First-principles data

Cu5Pd4Rh (No. 123)
functional: r2SCAN
average volume per atom: 13.2 Å3/atom

MgBi2O5 (No. 61)
functional: r2SCAN
average volume per atom: 14.0 Å3/atom

NdNi5Sn (P63/mmc)
functional: r2SCAN
average volume per atom: 14.5 Å3/atom

Zr5VAu2 (P-4m2)
functional: r2SCAN
average volume per atom: 20.0 Å3/atom

Cu2ScY (No. 123)
functional: r2SCAN
average volume per atom: 18.8 Å3/atom

Tb7CoI12 (R-3)
functional: r2SCAN+rVV10
average volume per atom: 36.4 Å3/atom

Sn2La3Ge2 (No. 71)
functional: r2SCAN
average volume per atom: 28.6 Å3/atom

KTlCdF6 (P312)
functional: r2SCAN
average volume per atom: 18.3 Å3/atom

ScMgNiRh (P4mm)
functional: r2SCAN
average volume per atom: 15.2 Å3/atom

SrLaNiTaO6 (Cm)
functional: r2SCAN+U
average volume per atom: 12.6 Å3/atom

AlK3Se3 (No. 14)
functional: r2SCAN+rVV10
average volume per atom: 30.2 Å3/atom

Na2AmIO6 (R-3)
functional: r2SCAN
average volume per atom: 13.3 Å3/atom

NpBa3Li2O6 (No. 12)
functional: r2SCAN
average volume per atom: 18.4 Å3/atom

MoPaCr2O8 (No. 5)
functional: r2SCAN+U
average volume per atom: 10.8 Å3/atom

Ag3As2O8 (No. 2)
functional: r2SCAN
average volume per atom: 14.0 Å3/atom

NiFe2Hf3 (No. 123)
functional: r2SCAN
average volume per atom: 15.7 Å3/atom